PBEsol predicts that orthorhombic SrSc2TiO6 (strontium scandium titanium oxide) (space group No. 26) (remark: doubtful) has a hole mass (harmonic mean over directions) of 2.090 m_e.

PBEsol predicts that a free-standing 2D crystal of ordered ZrSe1.5S0.5 (biaxially strained in plane by +3%) has a hole mass (harmonic mean over directions) of 0.190 m_e, an energy relative to the unstrained cell of 17.40 meV/atom and a mean in-plane stress, positive in tension of 2.224 N/m.

r²SCAN gives orthorhombic SiO2 (space group No. 46) (remark: doubtful) a hole mass (harmonic mean over directions) of 3.663 m_e.

LDA gives B5P3As2 (space group R3m) (+3% biaxial strain in the (0001) plane) a hole mass (harmonic mean over directions) of 0.267 m_e, an energy relative to the unstrained cell of 27.32 meV/atom and a mean in-plane stress, positive in tension of 11.38 GPa.

r2SCAN+rVV10 predicts that monoclinic TiGe3O8 (space group No. 12) (-1% (010) biaxial strain) has a hole mass (harmonic mean over directions) of 1.394 m_e.

PBE gives tetragonal Ca2BiTaO6 (calcium bismuth tantalum oxide) (space group No. 87) a hole mass (harmonic mean over directions) of 0.521 m_e.

PBE gives orthorhombic Si2GeO6 (space group No. 21) (remark: doubtful) a hole mass (harmonic mean over directions) of 3.025 m_e.

r²SCAN gives trigonal Hg2SnF6 (mercury tin fluoride) (space group No. 162) a hole mass (harmonic mean over directions) of 0.862 m_e, a shear modulus (Hill average) of 11.78 GPa, a Young's modulus (Hill average) of 32.85 GPa, an elastic constant C11 of 102.4 GPa and an elastic constant C12 of 74.82 GPa.

mBJ predicts that Cs4SnS4 (space group P-43m) (remark: doubtful) has a hole mass (harmonic mean over directions) of 2.857 m_e.

r²SCAN gives rhombohedral B2CS (space group No. 160) (pressurized to 4.5 GPa) a hole mass (harmonic mean over directions) of 0.362 m_e.

r2SCAN+rVV10 gives tetragonal ordered Sn0.5Si0.5O2 (space group No. 109) (+1.2% (001) biaxial strain) a hole mass (harmonic mean over directions) of 1.468 m_e.

PBEsol gives β-AlLiH4 (+2% uniaxial deformation along [001]) a hole mass (harmonic mean over directions) of 6.771 m_e, an energy relative to the unstrained cell of 0.404 meV/atom and a uniaxial stress, positive in tension of 1.028 GPa.

LDA gives rhombohedral ScAlO3 (scandium aluminum oxide) (space group No. 161) a hole mass (harmonic mean over directions) of 1.102 m_e.

PBEsol gives tetragonal LiInO2 (lithium indium oxide) (space group No. 141) (-1.2% (001) biaxial strain) a hole mass (harmonic mean over directions) of 0.931 m_e, an energy relative to the unstrained cell of 2.309 meV/atom and a mean in-plane stress, positive in tension of -2.754 GPa.

PBEsol gives hexagonal InNbC2 (indium niobium carbide) (space group No. 186) (-4.5% (0001) biaxial strain) a hole mass (harmonic mean over directions) of 1.049 m_e, an energy relative to the unstrained cell of 56.28 meV/atom and a mean in-plane stress, positive in tension of -13.47 GPa.

PBE gives hexagonal GaSc5N6 (gallium scandium nitride) (space group No. 187) a hole mass (harmonic mean over directions) of 0.317 m_e.